- tetragonal KNaTlPO4 (I-4, #82): GGA-PBEsol (remark: doubtful: the cell and its end members may not have kept one structure) excess enthalpy over a mechanical mixture of I-42m Na2TlPO4 and I-42m K2TlPO4 -5.009 meV atom⁻¹